First-principles data

TaRu2 (space group I41/amd) by PET-OMat-S (machine-learned potential) => lowest optical phonon at the zone centre (negative if imaginary) 50.97 cm⁻¹
Ba4Zn3F14 (space group P-62m) by DFT (LDA) (remark: doubtful: it includes the strain energy of another functional's geometry) => formation energy -3.53 eV/atom
monoclinic KAgCl3 (space group C2/c, no. 15), Rb at the K position, 1/6 substitution by hybrid DFT (HSE06) (remark: doubtful: the cells may differ in a second way, such as a distortion that only some of them made, so their differences needn't come from the stated change) => calculated widest gap near the Fermi level 3.331 eV, calculated gap between filled and empty levels 0.452 eV
trigonal AsCaMg2Sb (space group P3m1, #156), (11-20) face, slab thickness = 13.5 Å by DFT (r2SCAN) => ionization energy 4.51 eV
tetragonal CoGaNi2 (space group P4/mmm, #123) by DFT (PBEsol) => energy of mixing from Co3Ga and Ni3Ga in the Pm-3m structure 23.68 meV/atom
kesterite Cu2GeTe4Zn, substitutional P impurity at the Cu site (P_Cu) (site 2 of 2), P doping level: 25% by hybrid DFT (HSE06) => calculated gap between filled and empty levels 0.000 eV
Na2Li2CaBi2 (space group R-3m), (11-20) surface, 9.9 Å film by hybrid DFT (HSE06) => ionization energy 3.92 eV
rhombohedral Ga8MgPd6 (space group R-3, #148) by MS-PBEl => density of states within about 0.4 eV of the Fermi level 0.270 states/eV per atom